DFT results

At the r²SCAN level, a Zn atom (with a share of the trapped electrons; neighbours O at 2.03, 2.03 and 2.30 Å; nearest metal Ga at 2.55 Å; 5.51 Å from the defect) at interstitial H (charge -1; as a hydroxyl; nearest metals Zn at 2.5 Å, Zn at 2.5 Å, Ga at 2.7 Å, In at 2.9 Å and Ga at 3.0 Å) in amorphous-phase InGaZnO4 (remark: such values missed their lab check; a learned potential made the glass; it may ionize in a larger cell; metals trap two of the electrons, and in HSE06 such forms are almost never as stable as charge +1; the sign means little, as η is near 1) shows a QCC C_Q for Zn-67 of -17.4 MHz and a quadrupolar asymmetry of 0.98.